DFT results

crystal; symmetry; system; method; remark; result
reaction W(CH2)* → W* + CH2* on Si-terminated tetragonal WSi2(112); -; -; harmonic transition-state theory on rev-vdW-DF2; "this method missed its lab check on barriers; the surface itself rearranges"; log10 of the reverse rate coefficient in s⁻¹ per surface site at 300 °C, for unit coverages of the reacting species 5.9
amorphous In-Ga oxide (In:Ga = 1:1); -; O atom (bonded to 2 In and 1 Ga at 1.90 to 2.06 Å), defect-free, quenched sample 2; LAK on r2SCAN geometries; "such values missed their lab check; a learned potential made the glass"; ¹⁷O quadrupole coupling C_Q (eQV_zz/h) 5.32 MHz
amorphous ternary oxide containing indium and gallium in a mole ratio of 1 to 5; -; "O atom (bonded to 3 Ga; 3.79 Å from the defect) at an O vacancy (charge 0; the missing O was bonded to 3 Ga; nearest metals Ga at 1.5 Å, Ga at 1.8 Å, Ga at 2.1 Å, Ga at 3.2 Å and Ga at 3.5 Å)"; HSE06 on r2SCAN geometries; "such values missed their lab check; a learned potential made the glass"; ¹⁷O quadrupole coupling C_Q (eQV_zz/h) 5.07 MHz
Si; -; C_Si-Sb_Si, charge 0, spin 1/2, about C3v symmetry, nucleus: Si with 4 Si at 2.36 Å, 8.08 Å from the atom with the most spin, mean of 3 alike; HSE06 hybrid DFT; -; "spin-up minus spin-down electron count in the atom's Voronoi cell 0.014 electrons; net s-electron spin within the atom's projector augmented-wave sphere 0.002 electrons; p-projected spin magnetization within the atom's PAW sphere 0.003 electrons"
aqueous cleavage of the Si-Si bond of SiH3-SiH3 (a cluster model of silicon) by water (helped by HF); -; 3 further explicit waters, etchant at 1 mol/L, direct path with no adduct; DLPNO-CCSD(T)/CBS//B3LYP-D4 plus ωB97M-V/SMD solvation; "this method missed its lab check; the change with temperature is unreliable"; common logarithm of the transition-state theory (TST) rate per bond per second in 1 molar etchant at 80 °C -11.1
interstitial F at the Σ3 (112)[1-10] symmetric tilt grain boundary in fluorite CoSi2; -; 0.96 solute atoms per nm²; r2SCAN + Landauer transport; "this method missed its lab check on pure metals' clean boundaries; may not be converged"; "excess specific resistance relative to the clean boundary 0.1 fΩ m²; RA 1.81 fΩ m²; ⟨R⟩, average electron reflection probability 59.4 %; specific Landauer conductance (per unit area) 0.3287 ×10¹⁵ S/m²"
dissociative electron ionisation of an isolated MoF2Cl2 molecule into MoF2Cl⁺, atomic chlorine and 2 outgoing electrons; -; -; CCSD(T)//ωB97X-D3(BJ); not checked against measurements; thermodynamic energy threshold E_thr at 0 K 12.51 eV
F on O's site in amorphous InGaZnO4 (cooled at 3 K/ps); -; at an O site originally bonded to Ga at 1.88 Å, Zn at 2.02 Å, Zn at 2.10 Å, In at 2.29 Å; r2SCAN meta-GGA; "a learned potential made the glass; not checked against measurements; one site in one model; in a larger cell the conduction band may take its electrons; the ion has left its site, so it's more like an interstitial near a neutral vacancy"; (+1/−1) level's depth below the conduction band minimum -0.94 eV
adsorbed CO2 on hydroxylated alpha-Al2O3(0001), 15.3 bridging OH/nm²; -; coverage 0.73 per nm², intact; r2SCAN+rVV10; -; "slab deformation energy 0.02 eV; E(adsorbate in adsorbed geometry) − E(relaxed free adsorbate) 0.02 eV; adsorbate-slab interaction energy, excluding deformation energies -0.45 eV; nonlocal dispersion contribution to the adsorption energy -0.14 eV; adsorption ΔZPE 0.02 eV; highest harmonic ν̃ of the adsorbate 2395 1/cm"
amorphous InGaZnO_x (In/Ga/Zn molar ratio 2/3/1); -; "Zn atom (neighbours O at 1.99, 2.00, 2.06, 2.19 and 2.22 Å; nearest metal Zn at 2.76 Å), defect-free, quenched sample 2"; LAK ΔSCF on r2SCAN geometries; "not checked against measurements; a learned potential made the glass"; Zn 2p core-level binding energy shift relative to the Zn average in the defect-free film -0.02 eV
slab model of the monoclinic HfO2 (111) surface (P21/c, free-standing, 5 cation layers); -; with 1 H2O taken up on each face per 49 Å² cell; one-shot HSE06 on r2SCAN+rVV10 orbitals and geometries; "not checked against measurements; sensitive to the arrangement of H"; IE shift vs. bare film (from bulk E_v, avg. of both faces) -0.24 eV
the gas-phase ligand exchange AlCl3 + BH3 → AlHCl2 + BH2Cl; -; -; PW6B95-D3(BJ)//ωB97X-D3(BJ); not checked against measurements; reaction enthalpy ΔH_r (298 K) 42.8 kJ/mol
the gas-phase dissociation HiPr-amd → (CH3)2CHNC(CH3)NH + iPr; -; parent molecule: N,N'-diisopropylacetamidine; ωB97M-V//ωB97X-D3(BJ); not checked against measurements; dissociation energy at 0 K 3.40 eV
methylated amorphous SiO2 with 2.8 Si-CH3/nm² and 1.4 OH/nm² (model of SiOCH); -; reaction OH* + Hthd → thd* + H2O (Hthd = 2,2,6,6-tetramethyl-3,5-heptanedione (enol)), 1.45 nm² cell, gas at 10 Pa; transition-state theory on ωB97M-V//r2SCAN+rVV10; "r2SCAN+rVV10 missed its lab check on sticking probabilities; a higher saddle may lie on the way; one patch of a glass that a learned potential made; the slab may have a lower form"; "Arrhenius activation energy of the surface reaction starting from the adsorbed state at 250 °C 1.82 eV; decadic logarithm of the rate coefficient in s⁻¹ for reaction out of the adsorbed state at 250 °C -5.8; log10 of the reactive uptake coefficient at 250 °C -14.6"
a free-standing (100) film of 6 cation layers cut from polar orthorhombic (Pca21) HfO2; -; polar axis c, 1×2 cell, bare, doped with 2 Y for Hf and 1 O vacancy per 51 Å² cell, dopants in the second cation layer; r2SCAN+rVV10; "this method missed its lab check; the doped film is only metastable with the dopants in the middle"; E_seg (vs. film center, negative = favorable) -0.208 eV per Y
amorphous InGaZnO_x (In/Ga/Zn molar ratio 1/3/2); -; "O vacancy (charge +1; the missing O was bonded to 2 In, 1 Ga and 1 Zn; nearest metals In at 2.1 Å, Zn at 2.2 Å, In at 2.4 Å, Ga at 3.0 Å and Zn at 3.1 Å)"; HSE06 on r2SCAN geometries; "not checked against measurements; a learned potential made the glass; this form is never the stable one in HSE06"; "In, Ga and H hyperfine-induced ESR width (SD of the full spectrum about its centre) 270.9 mT; second-moment width √M_2 of the full In, Ga and H ESR hyperfine envelope omitting the nucleus with the largest share of M_2 21.2 mT; spin participation number divided by the number of atoms in the cell (N ≈ 170) 0.053"
Y in place of Zr paired with a vacancy of O at the 180° domain wall on (010) in polar orthorhombic (Pca21) ZrO2; -; with the tetragonal pattern reversed and the polar layers in register, which is locally Pbca, charge +1, defect at (0, 0, 0) and (0.25, -0.25, -0.25) of the non-polar parent's cell, 3-fold O site, one defect per 54 Å² of wall, wall moving with oxygen crossing the cation plane; LDA on r2SCAN+rVV10 geometries; not checked against measurements; clean-wall barrier for an equal wall area 0.690 eV
Cl substitution for Si at the (131) TB of C54 TiSi2; -; substituting for Si 1.1 Å from the boundary plane, one solute atom per 0.73 nm², with a the shortest axis and c the longest; r2SCAN meta-GGA; not checked against measurements; bulk-to-segregation-site energy difference for the solute, substitutional in bulk TiSi2 as reference (negative = exothermic segregation) -0.28 eV
tantalum cluster (n = 3) on a monolayer WSe2 support; -; unreacted with the surface; DFT (PBEsol); the same calculation in r2SCAN+rVV10 missed its lab check; energy of the heaped or upright form less the flat-lying form 0.98 eV
S at the Rh(111)/TaN(0001) coincidence interface with Ta-terminated WC-type TaN; -; one solute atom per 1.00 nm², matched at 16:13 surface cells, rotated by 13.9°, TaN strained by 1.5% and 1.5%; RPBE; "the same calculation in r2SCAN missed its lab check; an idealized interface, with no sites tried inside the TaN; the conductor would break within itself first"; Rice-Wang change in work of separation per solute atom, solute on the TaN fracture surface (negative if embrittling) -4.35 eV
(Sr, Si)-codoped w-AlN with Sr on 4.17% and Si on 4.17% of cation sites; -; stress-free, one quasi-random Al44Sr2Si2N48 cell; DFT (PBEsol); not checked against measurements; "a-axis lattice constant 3.138 angstrom; c-axis lattice constant 5.027 angstrom"
LuPt2Si; Pnma; r2SCAN structure, axes c < b < a; DFT (PBEsol); -; mean Fermi velocity v_F 4.30 ×10⁵ m/s
Si-H cleavage by H2O(l) in Si(SiH3)3-H (cluster model for Si); -; 3 further explicit waters, in pure water, an alternative to the lowest path found, direct path with no adduct; ωB97M-V/SMD//B3LYP-D4; this method missed its lab check; overall free-energy barrier ΔG‡ (25 °C, largest climb from the reactants or any earlier minimum) 146.7 kJ/mol
Al(CH2CHCH2)(C2H5)2 adsorbed on the Al/Co-terminated CoAl(110) surface; -; -; RPBE//rev-vdW-DF2; "the same calculation in rev-vdW-DF2 missed its lab check; a bond is so stretched that an adsorbate may be little more than its pieces"; "adsorption energy E_ads (negative = bound) -1.21 eV; formation energy with Al(s), CH4(g) and H2(g) as reference states 5.74 eV"